DFT results

At the DD-r2SCAN level, Zn on Ga's site next to interstitial H in beta-Ga2O3 (C2/m) (on the Ga site with 4 O neighbours at a mean 1.84 Å, net spin 1 μB at charge +1 and 0 μB at charge 0) (remark: the host also self-traps holes; such barriers missed their lab check, and real ones can be far lower) shows an activation barrier for capture of a hole at charge 0, Marcus model of 0.00 eV.